[r²SCAN] orthorhombic Cr-Fe-Ga compound CrFe4Ga (Imma): volume per atom = 12.3 Å^3/atom
[r²SCAN+U+rVV10] CsPbMn2Cl8 (P-3): saturation magnetization = 0.30 T
[r²SCAN+U+rVV10] nissonite (Cu2Mg2(PO4)2(OH)2·5H2O): largest magnetic moment from the spin density integrated over an atomic sphere = 0.72 μ_B, mean spin-splitting energy over the uppermost 1 eV of the occupied bands = 0.011 eV, average spin splitting within 1 eV above the conduction band minimum = 0.003 eV, stabilization energy of the best altermagnetic state over the best competing magnetic state = 0.0 meV per magnetic atom
[r²SCAN] Mn2FeGeN (P4/mmm): mean atoms-in-molecules (AIM) basin volume for Mn = 10.6 Å^3, mean atoms-in-molecules (AIM) basin volume for Fe = 11.0 Å^3, mean atoms-in-molecules (AIM) basin volume for Ge = 19.4 Å^3, mean atoms-in-molecules (AIM) basin volume for N = 9.3 Å^3
[r²SCAN+rVV10] monoclinic Rb2CeUTe4 (rubidium cerium uranium telluride) (P2/m): formation enthalpy = -1.45 eV per atom
[r²SCAN] orthorhombic Ca-Zn-Sn compound Ca6Zn5Sn (Immm): interband ε_2 at 0.5 eV = 60, interband ε_2 at 0.75 eV = 25, interband ε_2 at 1 eV = 19, interband ε_2 at 1.25 eV = 11, interband ε_2 at 1.5 eV = 12, interband ε_2 at 2 eV = 12
[r²SCAN] tetragonal Ta-Ni-Al compound TaNi2Al3 (P4/mmm): second-order elastic constant C11 = 287 GPa, second-order elastic constant C12 = 106 GPa, second-order elastic constant C13 = 142 GPa, second-order elastic constant C33 = 220 GPa, second-order elastic constant C44 = 134 GPa, second-order elastic constant C66 = 89.1 GPa
[r²SCAN] K2PdF8 (C2/m): magnetic moment per atom = 0.00 μB per atom
[r²SCAN] CrRh2Pt8 (C2/m) (remark: metallic, and in good metals electrons carry most of the heat): B/G = 2.55, longitudinal elastic wave velocity (v_l) = 4.50 km/s, transverse speed of sound = 2.29 km/s, average sound speed v_avg = 2.56 km/s, θ_Debye = 310 K, glass limit of κ_lat = 0.83 W m⁻¹ K⁻¹
[r²SCAN] orthorhombic Sr2SiO4 (Fddd): incompressibility = 92 GPa
[r²SCAN] orthorhombic La-Pd-Sn compound La2Pd2Sn (Immm): formation enthalpy = -0.96 eV per atom
[r²SCAN] orthorhombic Mg-Zn-Sn compound Mg6ZnSn (Amm2): plasma frequency = 5.98 eV, v_F,rms = 8.82 ×10⁵ m/s, bulk resistivity × electron mean free path = 12.9 ×10⁻¹⁶ Ω m², plasma frequency along the direction where it is lowest = 5.87 eV, ω_p,max = 6.17 eV, best-axis ρλ = 12.5 ×10⁻¹⁶ Ω m²